We ran one-shot HSE06 on r²SCAN+rVV10 orbitals and geometries on a (100) slab in vacuum with 4 cation layers cleaved from bulk rock-salt ZnO (space group Fm-3m) (without adsorbed species) (remark: not checked against measurements; the k-mesh can miss a band edge) and found that its electron affinity (from the bulk band edge, mean of both faces) is 3.52 eV.
We ran one-shot HSE06 on r²SCAN+rVV10 orbitals and geometries on a (100) slab in vacuum with 6 cation layers cleaved from bulk rock-salt MgO (space group Fm-3m) (without adsorbed species) (remark: not checked against measurements; the k-mesh can miss a band edge) and found that its electron affinity (from the bulk band edge, mean of both faces) is -0.35 eV.
We ran one-shot HSE06 on r²SCAN+rVV10 orbitals and geometries on a free-standing (011) film of 8 cation layers cut from polar orthorhombic (Pca21) HfO2 (polar axis c, with 1 H2O taken up on each face and 1 × (H⁺ taken off on the positive face and H⁺ added on the negative face) per 37 Å² cell) (remark: not checked against measurements; sensitive to the arrangement of H; the k-mesh can miss a band edge) and found that its electron affinity (from the bulk band edge, polarization's positive face) is 1.97 eV and its electron affinity (from the bulk band edge, polarization's negative face) is 1.63 eV.
We ran r²SCAN+rVV10 on a vacuum-separated ZrO2 (010) slab containing 6 cation layers and constructed from the monoclinic structure (space group P21/c) (surface cell: 1 × 2, adsorbates: none) (remark: not checked against measurements; the k-mesh can miss a band edge) and found that its electron affinity (from the bulk band edge, mean of both faces) is 3.94 eV.
When a free-standing (101) film of 6 cation layers cut from rutile (P42/mnm) SnO2 (with 1 × (O added as a peroxide) on each face per 27 Å² cell) is calculated with r²SCAN+rVV10 (remark: not checked against measurements; the k-mesh can miss a band edge), the electron affinity (from the bulk band edge, mean of both faces) is 6.88 eV.
We ran r²SCAN+rVV10 on a free-standing (10-10) film of 6 cation layers cut from wurtzite (P63mc) AlN (2×1 cell, with 2 HCl taken up on each face per 31 Å² cell) (remark: not checked against measurements; sensitive to the arrangement of H; the k-mesh can miss a band edge) and found that its electron affinity (from the bulk band edge, mean of both faces) is 3.51 eV.
We ran one-shot HSE06 on r²SCAN+rVV10 orbitals and geometries on a freestanding (100)-oriented brookite (Pbca) TiO2 film 6 cation layers thick (indices referred to a 9.2 × 5.4 × 5.1 Å cell, 1 O adsorbed as peroxide per 28 Å² surface cell on each side) (remark: not checked against measurements; one-shot gaps come out too wide in this compound; the k-mesh can miss a band edge) and found that its electron affinity (from the bulk band edge, mean of both faces) is 4.56 eV.
We ran r²SCAN+rVV10 on a β-Ga2O3(001) slab in vacuum (5 cation layers, bulk space group C2/m) (orientation given in the axes of a 12.2 × 3.0 × 5.8 Å cell, both faces clean) (remark: not checked against measurements; the k-mesh can miss a band edge) and found that its electron affinity (from the bulk band edge, face with the higher vacuum level) is 5.65 eV and its electron affinity (from the bulk band edge, face with the lower vacuum level) is 5.50 eV.
When a vacuum-separated Hf0.5Zr0.5O2 (-111) slab containing 6 cation layers and constructed from the monoclinic structure (space group P21/c) (alternating Hf and Zr planes, 2×1 supercell, clean surfaces) is calculated with one-shot HSE06 on r²SCAN+rVV10 orbitals and geometries (remark: not checked against measurements; the k-mesh can miss a band edge), the electron affinity (from the bulk band edge, mean of both faces) is 2.50 eV.
We ran r²SCAN+rVV10 on a free-standing (10-11) film of 8 cation layers cut from hexagonal (P-3m1) La2O3 (orientation given in the axes of a 3.9 × 3.9 × 6.1 Å cell, both faces clean) (remark: not checked against measurements; the k-mesh can miss a band edge) and found that its electron affinity (from the bulk band edge, mean of both faces) is -1.90 eV.
When a substrate-free alpha-Al2O3 film (R-3c corundum) with (10-10) orientation and 9 layers of cations (orientation given in the axes of a 4.8 × 4.8 × 13.0 Å cell, both faces clean) is calculated with one-shot HSE06 on r²SCAN+rVV10 orbitals and geometries (remark: not checked against measurements; the k-mesh can miss a band edge), the electron affinity (from the bulk band edge, mean of both faces) is 0.56 eV.
We ran r²SCAN+rVV10 on the 6-cation-layer free-standing (10-10) slab of hexagonal wurtzite GaN (P63mc) (2×1 supercell, 2 HF adsorbed on each surface per 33 Å² cell) (remark: not checked against measurements; sensitive to the arrangement of H; the k-mesh can miss a band edge) and found that its electron affinity (from the bulk band edge, mean of both faces) is 5.69 eV.
We ran r²SCAN+rVV10 on a free-standing (100) film of 10 cation layers cut from rutile (P42/mnm) GeO2 (bare) (remark: not checked against measurements; the k-mesh can miss a band edge) and found that its electron affinity (from the bulk band edge, mean of both faces) is 6.17 eV.